Computed values

formula	space group	case	theory	remark	result
Ir	Fm-3m	substitutional Rh on the Ir site at the (111) intrinsic stacking fault	RPBE on r²SCAN geometries	not checked against measurements	E$_{seg}$ at the site nearest the fault plane, negative for binding -0.046 eV
gaseous PdCl⁺	-	triplet, cation of: palladium monochloride	ωB97X-D3(BJ)	-	zero-point energy 0.021 eV; vibrational frequency (harmonic) 345 1/cm
electron-induced heterolytic cleavage AsOF → AsF⁺ + O⁻ in the gas phase	-	-	ωB97M-V//ωB97X-D3(BJ)	not checked against measurements	thermochemical onset at 0 K 13.23 eV
gaseous ZnMeI	-	name: iodo(methyl)zinc	binary-encounter-Bethe (BEB) theory on Hartree-Fock orbitals with an ωB97M-V threshold	not checked against measurements	σ$_{max}$ (total electron-impact ionization) 11.3 Å²; E(σ$_{max}$) for electron-impact ionization 62 eV
diamond cubic Si	Fd-3m	Te–vacancy pair (V$_\text{Si}$–Te$_\text{Si}$), spin state with total moment 1 μB for defect charge +1 and 2 μB for defect charge 0	HISS	the spin is unsure; the carrier changes its orbital on the way; from an extrapolated curve; such barriers missed their lab check, and real ones can be far lower	classical barrier for electron capture at charge state +1 (configuration-coordinate diagram) 0.31 eV
hydroxylated anatase TiO2(001), with 4.7 terminal OH per nm², after replacing 3.1 OH per nm² by Br	-	reaction OH(surface) + HBr(g) → Br(surface) + H2O(g), 1.28 nm² cell	RPBE//r²SCAN+rVV10	not checked against measurements	cumulative average reaction energy up to this coverage, starting from zero 0.04 eV; mean energy change of the reaction on going from 1.6 nm⁻² to this coverage 0.10 eV
TiN(001)/m-HfO$_{2}$(010)/TiN(001) stack	-	O atom (bonded to 3 Hf at 2.08 to 2.23 Å; 2.3 Å from the defect's centre; 3.6 Å into the monoclinic HfO2(010) from the electrode's outer plane) at H on O's site (1.8 Å into the monoclinic HfO2(010) from the electrode's outer plane) in a stack	PBEsol ΔSCF on r²SCAN geometries	atoms' shifts narrowly missed their lab check; one small model of the interface; the stack has a lower, rebuilt form; the oxide's binding energies are probably too high	O 1s binding energy relative to the Fermi level, calibrated to one measured line 531.15 eV
antipolar o-HfO$_{2}$ (Pbca) with 12.5% Y cation substitution compensated by 3.12% vacancies on the O sublattice	-	σ = 0, single SQS configuration, Hf$_{28}$Y$_{4}$O$_{62}$	r²SCAN+rVV10	-	V/N$_{cation}$ 33.75 Å³